* (0 1 0) monoclinic PdTeSe surface (space group P2₁/m), thickness t = 5.9 Å: PET-OMat-S (machine-learned potential) surface energy 0.5 J/m²
* (1 0 0) orthorhombic TiZr₂N surface (space group Immm), thickness t = 6.6 Å: r2SCAN surface energy 2.4 J/m²
* (101̄0) trigonal NbLi₂F₆ surface (space group P3̄1m), thickness t = 4.3 Å: PET-MAD-S 1.6 (machine-learned potential) surface energy 0.4 J/m²
* (0 1 0) monoclinic NiTa₂Ge surface (space group P2₁/m), thickness t = 7.2 Å: r2SCAN surface energy 2.7 J/m²
* TaNi (space group P4/nmm), (001) surface, 5.8 Å film: r2SCAN+rVV10 surface energy 4.0 J/m²
* BaFe2H6 (space group P6/mmm), (10-11) surface, 12.3 Å film: r2SCAN+rVV10 (remark: doubtful: it includes the strain energy of another functional's geometry) surface energy 0.8 J/m²
* (0 0 1) tetragonal Pt₂Ta surface (space group I4/mmm), thickness t = 16.8 Å: r2SCAN+SOC surface energy 2.5 J/m²
* (1 0 0) tetragonal CuSr₂Ge₂O₇ surface (space group P4̄2₁m), thickness t = 12.4 Å: HSE06 surface energy 1.1 J/m²
* (1 0 0) tetragonal OsCs₂O₂Cl₄ surface (space group I4/mmm), thickness t = 10.8 Å: HSE06 surface energy 0.1 J/m²
* (1 1 0) cubic Ru₂HfGe surface (space group Fm3̄m), thickness t = 4.4 Å: r2SCAN+SOC (remark: doubtful: it includes the strain energy of another functional's geometry) surface energy 2.1 J/m²
* Ti3Co2Cu3 (space group P-62m), (10-10) surface, 5.6 Å film: WC (remark: doubtful: it includes the strain energy of another functional's geometry) surface energy 2.9 J/m²
* (1 1 0) cubic RhYSb surface (space group F4̄3m), thickness t = 9.1 Å: AM05 (remark: doubtful: it includes the strain energy of another functional's geometry) surface energy 1.2 J/m²
* (1 0 0) orthorhombic Bi₅Ba surface (space group Immm), thickness t = 5.1 Å: HSE06 (remark: doubtful: it includes the strain energy of another functional's geometry) surface energy 0.2 J/m²
* (1 1 0) orthorhombic HgCaSrAs₂ surface (space group Cmc2₁), thickness t = 12.7 Å: SG4 (remark: doubtful: it includes the strain energy of another functional's geometry) surface energy 0.9 J/m²
* (0001) trigonal AlCuW surface (space group P3₁12), thickness t = 8.5 Å: PET-MAD-S 1.6 (machine-learned potential) surface energy 1.8 J/m²
* (1 0 1) tetragonal AuZrGe₂ surface (space group P4/nmm), thickness t = 14.4 Å: SOGGA (remark: doubtful: it includes the strain energy of another functional's geometry) surface energy 1.6 J/m²
* (112̄0) trigonal Ga₂Pt₂ScSr surface (space group P3̄m1), thickness t = 8.8 Å: PET-OMat-S (machine-learned potential) surface energy 1.0 J/m²
* In8Al (space group I4/mmm), (100) surface, 10.1 Å film: HISS (remark: doubtful: it includes the strain energy of another functional's geometry) surface energy 0.4 J/m²
* (0 0 1) orthorhombic Zn₆NbTi₅ surface (space group Immm), thickness t = 17.8 Å: PBEsol surface energy 1.9 J/m²
* (0 0 1) monoclinic AlGa₂InO₆ surface (space group C2/c), thickness t = 10.4 Å: HSE06 surface energy 1.4 J/m²
* NbO2 (space group P21/c), (001) surface, 5.1 Å film: LDA (remark: doubtful: it includes the strain energy of another functional's geometry) surface energy 1.2 J/m²
* (0 1 0) orthorhombic CaAs₂ surface (space group Pnma), thickness t = 3.8 Å: LDA (remark: doubtful: it includes the strain energy of another functional's geometry) surface energy 0.7 J/m²
* (101̄0) trigonal Hf₂ScN₃ surface (space group P3̄m1), thickness t = 11.0 Å: r2SCAN surface energy 3.1 J/m²
* (1 1 0) cubic NiIrSi surface (space group F4̄3m), thickness t = 7.7 Å: r2SCAN+rVV10 surface energy 2.5 J/m²
* TaFe2Pt (space group I-4m2), (100) surface, 3.7 Å film: MACE-MPA-0 (machine-learned potential) surface energy 2.5 J/m²
* (0 1 0) orthorhombic BaHOCl surface (space group Pnma), thickness t = 9.5 Å: vdW-DF-cx (remark: doubtful: it includes the strain energy of another functional's geometry) surface energy 0.4 J/m²
* (1 0 0) tetragonal InZrTe surface (space group I4/mmm), thickness t = 8.0 Å: MACE-MPA-0 (machine-learned potential) surface energy 0.7 J/m²
* Y6Au5Sn (space group Cmmm), (010) surface, 7.6 Å film: PET-OMat-S (machine-learned potential) surface energy 0.9 J/m²
* (0 0 1) tetragonal AlGaHf surface (space group P4/nmm), thickness t = 20.9 Å: r2SCAN surface energy 1.7 J/m²
* Ag4SbSe4 (space group C2/m), (110) surface, 11.0 Å film: rMS-RPBEl (remark: doubtful: it includes the strain energy of another functional's geometry) surface energy 0.0 J/m²
* VPd5 (space group Cmmm), (010) surface, 22.8 Å film: HISS (remark: doubtful: it includes the strain energy of another functional's geometry) surface energy 1.2 J/m²
* (0 0 1) orthorhombic NiPd₆Cr₂ surface (space group Fmmm), thickness t = 11.6 Å: PET-OMat-S (machine-learned potential) (remark: not the ground state) surface energy 1.7 J/m²